Calculated properties

SCAN run on GeSi7 (R3) finished: volume = 18 Å³/atom
r2SCAN meta-GGA run on chalcopyrite LiInTe2 (I-42d), +2.4% biaxial strain in the (110) plane finished: lattice constant a = 6.512 Å, lattice constant c = 12.98 Å, density = 4.553 g/cm³, mean distance to the nearest neighbour = 2.797 Å, shortest distance from In to its first shell of neighbours = 2.819 Å, longest distance from In to its first shell of neighbours = 2.831 Å; vs experimental value: unstrained LiInTe2 (chalcopyrite, I-42d): a = 6.398, c = 12.46 Å; unstrained LiInTe2 (tetragonal, I-42d): density 4.87 g/cm³
HSE06 hybrid DFT run on Cs2LiInF6 (P-3m1), +0.75% shear strain between [11-20] and [0001] finished: mean distance to the nearest neighbour = 2.293 Å, shortest distance from Cs to its first shell of neighbours = 3.172 Å, longest distance from Cs to its first shell of neighbours = 3.232 Å
r2SCAN+D4 run on SrGa4O7 (C2/c) finished: mean electronic relative permittivity = 3.111, long-wavelength refractive index (mean over directions) = 1.764
PET-OMat-S (machine-learned potential) run on Ag2ZnGeTe4 (I-42m) finished: volume = 32 Å³/atom
DFT-LDA run on NbAu (Cmme) finished: density of states within about 0.2 eV of the Fermi level = 0.591 states/eV per atom, mean Fermi velocity = 5.497 10⁵ m/s
r2SCAN meta-GGA run on SbB3O6 (C2) finished: energy of formation = -2.3 eV/atom
DFT-LDA run on Pd3Ag2Sn (P2/m) finished: volume = 16 Å³/atom
r2SCAN meta-GGA run on In5PAs2Sb2 (C2/m), +6.75% shear strain between [001] and [010] finished: lowest optical phonon at the zone centre (negative if imaginary) = 15.04 cm⁻¹
GGA-PBEsol run on Ga2AlBP4 (Amm2), -1.5% uniaxial strain along [010] finished: lowest optical phonon at the zone centre (negative if imaginary) = 79.69 cm⁻¹
LDA+SOC run on ZrPt4Sn (F-43m) finished: density of states within about 0.2 eV of the Fermi level = 0.565 states/eV per atom
r2SCAN+D3(BJ) run on ordered Ba0.75Sr0.25O (Cmmm) finished: volume = 20 Å³/atom